First-principles data

Calculations on scheelite-type silver pertechnetate with DFT (PBEsol) yield an elastic stiffness c33 of 72.81 GPa, an elastic stiffness c44 of 9.54 GPa, a Poisson's ratio νH in the Hill approximation of 0.399, a speed of sound (longitudinal, polycrystalline) of 3.407 km s⁻¹, an aggregate shear-wave velocity VS of 1.399 km s⁻¹ and an elastic-constant Debye temperature TD of 200.2 K. With r2SCAN meta-GGA, we obtain for hexagonal Ru₆Ge₂Si [P-6] an enthalpy of formation of -0.08 eV per atom.